Calculated properties

transition-state theory on r²SCAN+rVV10 run on amorphous SiO2 surface bearing 4.1 OH groups per nm², reaction [C4H7O2]* + Ru(tmm)(CO)3 → [C4H7O2]Ru(tmm)(CO)2* + CO (Ru(tmm)(CO)3 = tricarbonyl(trimethylenemethane)ruthenium) at a full inhibitor layer of butanoic acid (bound by nPrCOOH + OH* → C4H7O2* + H2O; 3.4 per nm²), less one molecule per cell,, lateral cell area 1.45 nm², under 10 Pa of gas (remark: not checked against measurements; an unconfirmed saddle; one patch of a glass that a learned potential made; the separated products may be too high; the slab has a lower form; with estimated vibrations) finished: log10(net TOF / s⁻¹) at 150 °C, without competing reactions = -15.4, log10(net TOF / s⁻¹) at 250 °C, without competing reactions = -12.8, log10(net TOF / s⁻¹) at 350 °C, without competing reactions = -11.0
transition-state theory on r²SCAN+rVV10 run on a-Si3N4 slab terminated by NH2 (4.3 nm⁻²) and NH (4.3 nm⁻²), reaction N-H* + HfCl4 → N-HfCl3* + HCl at a full inhibitor layer of hexafluoroacetylacetone (enol) (bound by Hhfac + NH2* → C5HO2F6* + NH3; 1.7 per nm²), less one molecule per cell,, lateral cell area 1.16 nm², under 10 Pa of gas (remark: not checked against measurements; an unconfirmed saddle; its edge-sharing tetrahedra may be unusually reactive; one patch of a glass that a learned potential made; the slab has a lower form; with estimated vibrations) finished: log10(net TOF / s⁻¹) at 150 °C, without competing reactions = -3.7, log10(net TOF / s⁻¹) at 250 °C, without competing reactions = -0.3, log10(net TOF / s⁻¹) at 350 °C, without competing reactions = 1.9